{"compound": "TaNbCrFe", "space_group": "P4mm", "system": "(110) surface, 4.3 Å film", "method": "PBEsol+DMFT", "largest persistent d-electron local moment in the paramagnet [μB]": 1.126, "largest instantaneous d-shell magnetic moment [μB]": 2.315, "QP mass enhancement": 1.824}